Calculated properties

PBE predicts that a neutral Ge vacancy (site 2 of 6) in Ge3Si in P3m1 (32-atom cell) has an average displacement of first-nearest-neighbor atoms away from the defect site of -0.156 Å and a largest displacement of a host atom of 0.389 Å.
PBEsol gives a neutral Sc vacancy defect (VSc) in scandium orthotantalate (ScTaO₄) in #65 (24-atom cell, μ_i = μ_i(pure element)) (remark: doubtful: it includes the strain energy of another functional's geometry) a defect formation energy of 14.2 eV.